First-principles data

Calculations on Cu2Bi2O5 (C2/c) with r²SCAN+rVV10 yield a formation enthalpy of -1.08 eV per atom.
Calculations on Nb5B3 (Cmmm) with r2SCAN yield a formation enthalpy of -0.62 eV per atom.